Relaxed structures from a DFT study of these cases:
- Se on Si's site with added H near the interface of SiO2 on Si(001)
- Se on Si's site near the interface of SiO2 on Si(001)

They can include metastable forms and reference structures, such as a clean host or a free molecule. Learned potentials proposed many of the starting structures, and made any amorphous part.

A periodic cell (H7O86SeSi165, charge -1), relaxed in r2SCAN:
259
Lattice="12.1738 0 0 0 12.1738 0 -0.3008 0.1299 29.8115" pbc="T T T"
O 5.983 6.063 0.086
Si 9.372 11.239 0.104
O 3.824 1.384 0.189
Si 2.473 8.947 0.393
Si 2.275 0.918 0.524
O 10.436 10.083 0.466
Si 4.495 5.548 0.627
Si 11.742 7.669 0.62
Si 7.128 10.557 0.619
Si 5.299 1.92 0.684
Si 11.924 3.904 0.715
Si 7.471 6.61 0.659
Si 9.576 3.281 0.878
O 9.891 0.302 0.993
Si 2.337 10.977 1.668
Si 3.532 7.337 1.812
Si 6.127 0.076 1.906
Si 1.134 2.43 1.93
Si 7.215 8.58 1.92
Si 10.924 9.423 1.911
Si 8.428 4.96 2.02
Si 12.12 5.862 1.969
Si 4.834 3.732 2.058
Si 9.678 1.391 2.202
Si 4.189 11.555 3.132
Si 1.781 6.634 3.248
Si 5.338 8.005 3.231
Si 0.531 10.408 3.151
Si 2.933 3.135 3.303
Si 9.054 9.084 3.313
Si 7.819 0.686 3.413
Si 11.602 1.772 3.426
Si 6.658 4.279 3.396
Si 10.264 5.548 3.37
Si 3.562 1.214 4.546
Si 1.142 8.542 4.532
Si 6.007 6.174 4.628
Si 4.767 9.801 4.619
Si 8.453 10.956 4.644
Si 10.899 3.667 4.667
Si 2.381 4.911 4.713
Si 9.667 7.337 4.744
Si -0.033 12.102 4.706
Si 7.221 2.476 4.771
Si 1.796 0.602 5.999
Si 5.348 1.829 6.005
Si 9.093 3.058 6.05
Si 0.534 4.296 6.031
Si 4.22 5.52 6.03
Si 7.814 6.733 6.042
Si 11.537 7.964 6.005
Si 2.946 9.15 5.964
Si 6.613 10.373 5.997
Si 10.271 11.544 6.021
Si 9.678 1.209 7.373
Si 1.156 2.443 7.35
Si 4.796 3.665 7.371
Si 8.46 4.891 7.373
Si -0.059 6.127 7.374
Si 3.589 7.347 7.369
Si 7.224 8.565 7.392
Si 10.891 9.751 7.399
Si 2.374 10.964 7.367
Si 6.001 12.196 7.371
Si 7.839 0.637 8.731
Si 11.502 1.83 8.713
Si 2.968 3.064 8.725
Si 6.651 4.243 8.717
Si 10.28 5.517 8.729
Si 1.77 6.71 8.729
Si 0.539 10.4 8.735
Si 4.186 11.572 8.738
Si 5.416 7.938 8.752
Si 9.06 9.144 8.764
Si 1.135 8.55 10.05
Si -0.062 0.048 10.115
Si 3.566 1.239 10.094
Si 7.253 2.454 10.124
Si 10.887 3.664 10.056
Si 2.389 4.883 10.097
Si 6.073 6.075 10.063
Si 9.658 7.303 10.128
Si 4.8 9.765 10.108
Si 8.446 10.995 10.098
Si 5.396 1.845 11.444
Si 0.542 4.237 11.409
Si 4.268 5.469 11.409
Si 11.502 7.959 11.433
Si 2.934 9.158 11.413
Si 1.75 0.658 11.495
Si 9.087 3.117 11.479
Si 7.845 6.678 11.513
Si 6.618 10.398 11.463
Si 10.263 11.643 11.457
Si -0.011 6.09 12.698
Si 3.621 7.313 12.676
Si 9.698 1.316 12.846
Si 4.841 3.661 12.825
Si 7.163 8.538 12.792
Si 10.815 9.777 12.764
Si 2.325 10.948 12.788
Si 5.982 12.214 12.827
Si 1.19 2.498 12.887
Si 8.524 4.896 12.954
Se 2.03 6.097 13.85
Si 7.814 0.771 14.15
Si 8.974 9.206 14.12
Si 0.451 10.374 14.104
Si 4.141 11.511 14.145
Si 3.078 3.022 14.242
Si 5.333 7.948 14.168
Si 11.512 1.924 14.257
Si 6.616 4.231 14.276
Si 10.461 5.584 14.251
H 0.8 7.447 15.358
Si 8.335 11.085 15.412
Si 5.969 6.152 15.484
Si 9.749 7.48 15.495
Si -0.13 12.155 15.487
Si 3.59 1.136 15.574
Si 4.741 9.744 15.561
Si 11.037 3.762 15.687
Si 7.168 2.405 15.763
Si 0.84 8.838 15.825
Si 2.983 3.888 16.398
Si 7.942 6.606 16.63
Si 1.81 0.175 16.811
Si 6.413 10.937 16.772
Si 10.168 11.517 16.783
Si 8.947 3.58 16.878
Si 2.81 9.426 16.9
Si 5.494 1.073 16.988
Si 0.81 4.288 17.098
O 8.348 5.093 17.115
Si 11.088 8.665 17.095
Si 4.489 5.527 17.185
O 2.426 10.939 17.41
O 0.5 5.833 17.589
O 10.417 10.078 17.56
H 9.889 0.378 17.814
O 7.787 7.612 17.912
H 5.426 4.733 18.048
O 1.245 0.901 18.158
O 3.063 8.457 18.213
O 6.906 10.178 18.164
O 9.254 3.117 18.427
O 0.815 3.458 18.542
O 11.289 7.852 18.494
Si 4.162 7.343 18.683
Si 11.776 6.352 18.832
Si 7.026 8.701 18.82
O 10.477 5.417 18.994
Si 1.533 2.136 19.147
O 5.523 8.163 19.056
Si 4.567 1.386 19.206
O 3.146 2.206 19.371
Si 9.714 4.137 19.605
O 4.343 12.047 19.817
O 5.614 2.168 20.179
O 0.487 6.361 20.171
O 3.714 6.743 20.16
O 7.865 8.824 20.198
O 8.439 4.682 20.423
O 0.773 1.854 20.557
O 10.73 3.362 20.562
H 2.149 11 20.574
O 6.084 5.748 20.801
Si 3.474 11.397 21.042
O 7.991 1.476 21.066
O 10.573 0.83 21.201
Si 11.521 2.15 21.244
H 2.434 7.979 21.152
O 8.686 11.15 21.159
Si 4.708 6.361 21.395
Si 6.546 2.053 21.491
Si 7.294 4.947 21.506
Si 8.126 9.685 21.537
Si 9.076 0.443 21.674
Si 0.566 6.936 21.668
O 4.222 10.104 21.676
O 1.75 8.021 21.831
O 6.75 3.539 22.102
O 11.341 7.639 22.055
O 3.343 0.342 22.212
O 5.051 7.691 22.238
O 4.012 5.231 22.318
O 6.731 9.786 22.335
O 9.213 9.026 22.516
O 5.859 1.099 22.622
O 0.772 5.652 22.639
Si 5.233 9.255 22.592
O 11.766 2.622 22.776
O 7.796 5.857 22.755
Si 4.335 1.137 23.198
O 3.884 2.683 23.179
O 9.973 4.567 23.216
Si 10.41 8.23 23.217
O 8.975 0.565 23.291
Si 3.876 4.231 23.58
Si 10.994 3.508 23.883
Si 8.962 5.657 23.856
O 9.759 7.036 24.111
Si 1.072 5.302 24.177
O 11.301 9.149 24.22
O 4.974 9.438 24.194
O 2.46 4.509 24.297
O 11.268 0.237 24.461
Si 9.823 0.947 24.602
O 4.25 0.449 24.673
O 5.046 4.508 24.676
O 10.083 2.531 24.792
O -0.092 4.326 24.759
O 1.686 12.003 24.943
O 1.133 6.672 25.018
O 4.804 7.051 25.134
O 8.378 5.119 25.256
Si 5.432 8.508 25.442
O 7.061 8.487 25.591
Si 0.21 12.164 25.591
Si 3.081 12.277 25.738
Si 11.182 9.381 25.826
O 9.046 0.445 25.903
Si 4.945 5.616 25.854
O 9.587 9.432 26.081
O -0.242 10.755 26.292
Si 1.116 7.376 26.468
O 2.263 8.518 26.492
O 0.308 1.324 26.551
O 11.864 8.14 26.635
Si 8.073 9.257 26.604
O 2.906 1.395 26.711
Si 7.747 5.065 26.733
O 3.299 11.005 26.709
O 3.675 5.25 26.763
O 6.277 5.734 26.751
O 7.446 10.739 26.811
O 4.821 8.979 26.872
O 7.461 3.538 27.165
Si 3.323 9.481 27.241
Si 8.265 12.083 27.184
Si 1.556 1.926 27.442
O 1.749 3.547 27.606
O 1.38 6.205 27.579
O 7.258 1.02 27.766
Si 2.474 5.005 27.803
O 8.734 5.858 27.751
O 8.178 8.457 28.003
O 9.322 11.713 28.349
Si 7.287 2.51 28.392
Si 8.745 7.14 28.778
O 3.024 9.386 28.831
O 1.276 1.202 28.866
H -0.154 4.276 29.117
O 5.895 2.621 29.23
H 6.047 10.47 29.183
O 8.568 2.791 29.33
O 3.157 5.153 29.268
O 10.276 7.412 29.308
O 0.679 8.452 29.797

A periodic cell (H7O86SeSi165, charge -1), relaxed in r2SCAN:
259
Lattice="12.1738 0 0 0 12.1738 0 -0.3008 0.1299 29.8115" pbc="T T T"
O 5.987 6.072 0.09
Si 9.372 11.252 0.106
O 3.823 1.396 0.19
Si 2.473 8.953 0.398
Si 2.275 0.928 0.527
O 10.438 10.096 0.464
Si 4.5 5.555 0.634
Si 11.741 7.681 0.62
Si 7.129 10.57 0.624
Si 5.299 1.929 0.688
Si 11.925 3.913 0.715
Si 7.474 6.62 0.667
Si 9.577 3.291 0.879
O 9.894 0.314 0.993
Si 2.335 10.988 1.668
Si 3.534 7.345 1.815
Si 6.127 0.088 1.911
Si 1.135 2.441 1.932
Si 7.22 8.593 1.924
Si 10.925 9.437 1.911
Si 8.435 4.972 2.023
Si 12.122 5.872 1.965
Si 4.839 3.741 2.064
Si 9.679 1.403 2.204
Si 4.185 11.569 3.131
Si 1.78 6.646 3.248
Si 5.341 8.015 3.232
Si 0.53 10.423 3.153
Si 2.933 3.148 3.303
Si 9.059 9.101 3.318
Si 7.821 0.7 3.417
Si 11.602 1.788 3.43
Si 6.665 4.294 3.396
Si 10.271 5.561 3.372
Si 3.561 1.229 4.548
Si 1.141 8.556 4.532
Si 6.014 6.186 4.632
Si 4.765 9.814 4.612
Si 10.905 3.684 4.674
Si 2.384 4.924 4.712
Si 9.676 7.351 4.744
Si 8.461 10.973 4.652
Si -0.032 12.118 4.71
Si 7.23 2.497 4.771
Si 1.795 0.62 6.006
Si 5.352 1.856 5.994
Si 0.542 4.311 6.036
Si 4.222 5.536 6.027
Si 7.827 6.741 6.043
Si 11.542 7.979 6.011
Si 2.946 9.165 5.96
Si 6.609 10.381 5.985
Si 10.278 11.568 6.037
Si 9.098 3.076 6.057
Si 6.014 0.048 7.34
Si 9.697 1.242 7.392
Si 1.163 2.463 7.361
Si 4.795 3.685 7.372
Si 8.474 4.904 7.389
Si -0.051 6.141 7.378
Si 3.587 7.361 7.364
Si 7.222 8.574 7.376
Si 10.896 9.766 7.404
Si 2.376 10.977 7.365
Si 7.842 0.648 8.715
Si 11.518 1.876 8.747
Si 2.971 3.092 8.739
Si 6.648 4.263 8.718
Si 10.303 5.525 8.746
Si 1.773 6.73 8.734
Si 5.416 7.947 8.739
Si 9.049 9.155 8.745
Si 0.548 10.409 8.746
Si 4.203 11.614 8.7
Si 4.84 9.816 10.044
Si -0.049 0.066 10.114
Si 3.579 1.257 10.083
Si 7.256 2.46 10.104
Si 10.932 3.715 10.13
Si 2.393 4.913 10.116
Si 6.046 6.084 10.073
Si 9.656 7.318 10.108
Si 1.158 8.563 10.067
Si 8.459 11.01 10.077
Si 3.017 9.198 11.344
Si 5.407 1.845 11.439
Si 4.25 5.469 11.448
Si 11.489 7.967 11.412
Si 6.644 10.399 11.442
Si 10.272 11.649 11.439
Si 1.767 0.674 11.488
Si 9.08 3.107 11.466
Si 0.594 4.314 11.513
Si 7.843 6.672 11.487
Si 3.798 7.427 12.625
Si 11.948 6.124 12.741
Si 10.855 9.792 12.739
Si 2.37 10.954 12.74
Si 9.693 1.305 12.824
Si 4.788 3.624 12.841
Si 7.259 8.556 12.765
Si 6.017 12.213 12.811
Si 1.197 2.488 12.915
Si 8.386 4.836 12.912
H 2.637 7.087 13.472
Si 0.521 10.334 14.049
Si 5.473 7.965 14.14
Si 9.039 9.206 14.109
Si 4.178 11.495 14.114
Si 7.835 0.751 14.153
Si 11.502 1.889 14.235
Si 10.263 5.487 14.183
Si 3.072 2.962 14.311
Si 6.545 4.19 14.274
Se 1.069 6.438 14.78
Si 9.724 7.404 15.441
Si 8.367 11.063 15.417
Si -0.094 12.112 15.437
Si 5.989 6.135 15.471
Si 4.798 9.72 15.524
Si 3.603 1.038 15.597
Si 10.955 3.727 15.631
Si 0.924 8.638 15.603
Si 7.156 2.382 15.753
Si 2.686 4.576 15.908
Si 7.944 6.577 16.635
Si 10.248 11.435 16.738
Si 2.84 9.268 16.768
Si 6.438 10.9 16.767
Si 1.805 12.21 16.807
Si 8.92 3.548 16.879
Si 5.534 1.026 16.991
Si 0.713 4.218 17.03
Si 11.182 8.51 16.951
O 8.339 5.064 17.133
Si 4.465 5.477 17.121
O 2.378 10.751 17.293
O 10.579 9.96 17.393
O 0.484 5.677 17.728
H 10.014 0.221 17.85
H 5.22 4.456 17.918
O 7.807 7.581 17.921
O 3.066 8.33 18.111
O 1.32 0.654 18.239
O 6.902 10.141 18.167
O 0.83 3.209 18.322
O 9.257 3.092 18.424
O 11.365 7.802 18.41
Si 4.166 7.26 18.659
Si 7.021 8.66 18.817
Si 11.746 6.312 18.88
O 5.518 8.1 19.012
Si 1.548 1.995 19.095
O 10.397 5.452 19.053
Si 4.585 1.348 19.189
O 3.162 2.182 19.253
Si 9.693 4.115 19.61
O 4.32 12.021 19.804
O 3.711 6.702 20.147
O 5.597 2.139 20.189
O 0.444 6.352 20.222
O 7.839 8.793 20.208
O 0.789 1.837 20.523
O 10.772 3.359 20.517
O 8.41 4.59 20.452
H 2.131 10.982 20.577
O 6.073 5.712 20.803
Si 3.457 11.379 21.04
O 7.983 1.465 21.076
O 8.681 11.136 21.123
O 10.568 0.831 21.178
Si 11.535 2.139 21.216
H 2.428 7.95 21.153
Si 4.702 6.341 21.394
Si 6.531 2.026 21.503
Si 7.272 4.907 21.526
Si 8.114 9.679 21.529
Si 9.076 0.424 21.657
Si 0.556 6.935 21.71
O 4.208 10.09 21.672
O 1.767 7.994 21.853
O 6.71 3.508 22.13
O 11.345 7.667 22.085
O 3.329 0.335 22.2
O 5.055 7.683 22.213
O 4.002 5.224 22.331
O 6.72 9.793 22.327
O 9.202 9.036 22.519
O 5.845 1.063 22.625
Si 5.227 9.245 22.584
O 11.773 2.618 22.747
O 0.751 5.648 22.674
O 7.785 5.828 22.76
Si 4.321 1.121 23.197
O 3.882 2.67 23.177
O 9.986 4.575 23.207
Si 10.394 8.243 23.236
O 8.982 0.512 23.276
Si 3.87 4.218 23.589
Si 10.993 3.493 23.862
Si 8.961 5.648 23.856
O 9.737 7.04 24.11
Si 1.063 5.28 24.204
O 11.281 9.159 24.243
O 4.967 9.425 24.185
O 2.453 4.49 24.307
O 11.268 0.23 24.466
Si 9.815 0.924 24.588
O 4.234 0.433 24.67
O 10.06 2.513 24.744
O 5.038 4.495 24.685
O -0.096 4.286 24.766
O 1.676 11.993 24.954
O 1.116 6.645 25.052
O 4.809 7.043 25.12
O 8.387 5.108 25.258
Si 5.429 8.501 25.437
O 7.056 8.493 25.59
Si 0.203 12.163 25.605
Si 3.072 12.269 25.745
O 9.035 0.44 25.893
Si 4.944 5.613 25.854
Si 11.172 9.385 25.851
O 9.578 9.434 26.105
O -0.253 10.76 26.315
Si 1.108 7.372 26.491
O 2.255 8.515 26.495
O 0.304 1.33 26.554
Si 8.059 9.261 26.616
O 2.902 1.393 26.71
Si 7.75 5.069 26.735
O 6.279 5.736 26.745
O 11.857 8.141 26.651
O 3.296 10.999 26.714
O 3.669 5.265 26.764
O 7.434 10.745 26.817
O 4.813 8.969 26.865
O 7.462 3.543 27.168
Si 3.319 9.474 27.244
Si 8.259 12.088 27.184
Si 1.555 1.931 27.444
O 1.753 3.551 27.604
O 1.38 6.21 27.608
O 8.734 5.87 27.749
O 7.255 1.029 27.763
Si 2.477 5.009 27.814
O 8.157 8.46 28.012
O 9.319 11.722 28.347
Si 7.285 2.517 28.396
Si 8.742 7.147 28.784
O 3.026 9.382 28.833
O 1.276 1.208 28.868
H -0.154 4.282 29.116
O 5.893 2.629 29.23
H 6.046 10.484 29.188
O 8.567 2.797 29.333
O 3.168 5.149 29.273
O 10.274 7.428 29.305
O 0.678 8.462 29.796

A periodic cell (H7O86SeSi165, net moment 1 μB), relaxed in r2SCAN:
259
Lattice="12.1738 0 0 0 12.1738 0 -0.3008 0.1299 29.8115" pbc="T T T"
O 5.993 6.063 0.092
Si 9.381 11.241 0.099
O 3.833 1.381 0.197
Si 2.484 8.945 0.397
Si 2.283 0.918 0.525
O 10.444 10.084 0.466
Si 4.504 5.547 0.632
Si 11.751 7.671 0.62
Si 7.137 10.557 0.616
Si 5.309 1.916 0.688
Si 11.932 3.905 0.717
Si 7.48 6.611 0.661
Si 9.584 3.281 0.879
O 9.899 0.301 0.995
Si 2.343 10.977 1.669
Si 3.541 7.336 1.817
Si 6.135 0.072 1.909
Si 1.141 2.429 1.932
Si 7.224 8.581 1.921
Si 10.93 9.425 1.911
Si 8.437 4.961 2.022
Si 12.127 5.862 1.97
Si 4.843 3.73 2.061
Si 9.685 1.389 2.202
Si 4.195 11.553 3.132
Si 5.348 8.004 3.234
Si 0.537 10.409 3.152
Si 2.941 3.134 3.303
Si 1.788 6.633 3.251
Si 9.061 9.085 3.316
Si 7.827 0.683 3.416
Si 11.609 1.772 3.427
Si 6.668 4.278 3.397
Si 10.272 5.549 3.373
Si 3.568 1.212 4.546
Si 1.147 8.542 4.533
Si 6.016 6.171 4.631
Si 4.772 9.8 4.62
Si 8.46 10.955 4.65
Si 10.908 3.667 4.669
Si 2.389 4.909 4.713
Si 9.675 7.338 4.746
Si -0.028 12.102 4.707
Si 7.23 2.475 4.772
Si 1.802 0.6 6
Si 5.355 1.828 6.002
Si 9.101 3.057 6.05
Si 0.543 4.295 6.033
Si 4.227 5.518 6.031
Si 7.824 6.73 6.045
Si 11.544 7.965 6.009
Si 2.951 9.148 5.965
Si 6.615 10.371 5.997
Si 10.278 11.546 6.026
Si 9.686 1.212 7.379
Si 1.161 2.441 7.351
Si 4.801 3.662 7.372
Si 8.474 4.887 7.376
Si -0.052 6.125 7.376
Si 3.591 7.343 7.369
Si 7.224 8.561 7.39
Si 10.897 9.752 7.404
Si 2.378 10.962 7.368
Si 6.007 12.198 7.369
Si 7.843 0.637 8.731
Si 11.511 1.833 8.72
Si 2.973 3.058 8.726
Si 6.659 4.239 8.713
Si 10.294 5.513 8.736
Si 1.774 6.709 8.734
Si 0.547 10.398 8.741
Si 4.192 11.574 8.733
Si 5.416 7.931 8.752
Si 9.058 9.144 8.756
Si -0.059 0.047 10.12
Si 3.569 1.233 10.096
Si 7.261 2.456 10.125
Si 10.909 3.665 10.075
Si 2.393 4.877 10.098
Si 6.074 6.064 10.062
Si 9.655 7.304 10.117
Si 1.138 8.546 10.059
Si 4.806 9.765 10.098
Si 8.449 10.993 10.094
Si 5.401 1.839 11.442
Si 0.568 4.232 11.441
Si 4.273 5.439 11.41
Si 11.491 7.955 11.427
Si 2.951 9.152 11.409
Si 1.755 0.647 11.504
Si 9.097 3.115 11.482
Si 7.847 6.675 11.505
Si 6.624 10.388 11.457
Si 10.265 11.635 11.456
Si 3.697 7.32 12.644
Si -0.05 6.089 12.696
Si 9.699 1.306 12.842
Si 4.842 3.639 12.849
Si 7.188 8.537 12.789
Si 10.811 9.769 12.765
Si 2.315 10.929 12.799
Si 5.993 12.21 12.819
Si 1.197 2.476 12.924
Si 8.517 4.897 12.946
Se 2.013 6.301 13.905
Si 7.817 0.763 14.146
Si 8.981 9.203 14.131
Si 0.438 10.351 14.116
Si 4.148 11.498 14.129
Si 5.366 7.952 14.163
Si 11.504 1.905 14.269
Si 3.1 2.956 14.305
Si 6.621 4.225 14.28
Si 10.434 5.599 14.253
Si 8.325 11.079 15.412
Si 5.994 6.153 15.486
H 0.575 7.427 15.475
Si 9.75 7.489 15.526
Si -0.15 12.133 15.502
Si 3.606 1.05 15.606
Si 4.724 9.73 15.562
Si 10.968 3.755 15.665
Si 7.166 2.392 15.759
Si 2.677 4.627 15.86
Si 0.775 8.825 15.862
Si 7.949 6.605 16.652
Si 1.786 0.121 16.829
Si 6.405 10.908 16.772
Si 10.134 11.539 16.803
Si 8.915 3.571 16.894
Si 2.787 9.37 16.891
Si 5.531 1.04 17.001
Si 0.692 4.372 17.022
O 8.309 5.079 17.127
Si 4.439 5.534 17.124
Si 11.04 8.71 17.161
O 2.401 10.882 17.406
O 0.381 5.868 17.609
O 10.355 10.117 17.618
H 9.856 0.431 17.801
H 5.122 4.441 17.884
O 7.804 7.608 17.933
O 1.254 0.857 18.181
O 3.054 8.401 18.198
O 6.886 10.161 18.167
O 9.247 3.115 18.434
O 0.956 3.444 18.352
O 11.238 7.902 18.563
Si 4.155 7.305 18.696
Si 7.022 8.689 18.834
Si 11.694 6.388 18.878
O 10.383 5.467 19.011
O 5.521 8.12 19.025
Si 1.572 2.144 19.091
Si 4.595 1.37 19.204
O 3.191 2.232 19.248
Si 9.684 4.147 19.615
O 4.313 12.047 19.809
O 5.624 2.153 20.186
O 0.441 6.338 20.187
O 3.712 6.714 20.166
O 7.847 8.829 20.211
O 8.406 4.633 20.449
O 0.803 1.952 20.503
O 10.77 3.409 20.521
H 2.137 10.998 20.594
O 6.071 5.726 20.808
O 8.004 1.484 21.069
H 2.424 7.966 21.133
O 8.715 11.158 21.133
Si 3.463 11.399 21.056
O 10.594 0.871 21.153
Si 11.544 2.192 21.215
Si 4.71 6.358 21.416
Si 6.553 2.037 21.506
Si 7.272 4.927 21.535
Si 8.134 9.707 21.54
Si 9.107 0.453 21.653
Si 0.556 6.933 21.681
O 4.226 10.114 21.679
O 1.73 8.034 21.797
O 6.726 3.52 22.131
O 11.331 7.631 22.07
O 3.339 0.357 22.21
O 5.069 7.708 22.214
O 6.737 9.821 22.333
O 4.011 5.246 22.351
O 9.218 9.042 22.515
O 5.863 1.07 22.62
O 0.798 5.656 22.647
Si 5.245 9.269 22.594
O 11.777 2.647 22.749
O 7.782 5.847 22.769
Si 4.342 1.133 23.206
O 3.909 2.683 23.177
O 9.977 4.58 23.209
Si 10.404 8.237 23.229
O 9.017 0.554 23.268
Si 3.884 4.226 23.602
Si 10.999 3.517 23.871
Si 8.959 5.658 23.864
O 9.738 7.047 24.115
Si 1.084 5.298 24.188
O 11.304 9.15 24.225
O 4.985 9.437 24.194
O 2.462 4.488 24.312
O 11.295 0.243 24.457
Si 9.845 0.942 24.592
O 4.259 0.444 24.677
O 5.053 4.502 24.696
O 10.091 2.529 24.768
O -0.091 4.328 24.755
O 1.149 6.667 25.028
O 1.703 11.996 24.953
O 4.821 7.049 25.124
O 8.387 5.111 25.263
Si 5.445 8.505 25.443
O 7.072 8.489 25.59
Si 0.226 12.164 25.597
Si 11.19 9.383 25.834
Si 3.095 12.274 25.75
O 9.06 0.439 25.888
Si 4.956 5.621 25.863
O 9.596 9.432 26.089
O -0.236 10.758 26.297
Si 1.126 7.377 26.477
O 2.272 8.52 26.497
O 0.322 1.326 26.552
O 11.874 8.141 26.638
Si 8.081 9.259 26.608
O 2.92 1.396 26.717
Si 7.755 5.068 26.741
O 3.319 11.003 26.72
O 3.682 5.268 26.77
O 6.289 5.745 26.759
O 7.456 10.742 26.811
O 4.832 8.971 26.873
O 7.464 3.543 27.172
Si 3.337 9.477 27.247
Si 8.28 12.085 27.176
Si 1.568 1.93 27.444
O 1.762 3.55 27.606
O 1.387 6.209 27.591
O 7.275 1.024 27.757
Si 2.482 5.009 27.81
O 8.747 5.861 27.754
O 8.182 8.459 28.008
O 9.335 11.716 28.345
Si 7.297 2.509 28.394
Si 8.755 7.143 28.78
O 3.039 9.381 28.837
O 1.286 1.206 28.869
H -0.144 4.276 29.12
O 5.906 2.613 29.235
H 6.049 10.468 29.185
O 8.578 2.791 29.333
O 3.165 5.152 29.275
O 10.285 7.415 29.31
O 0.689 8.452 29.802
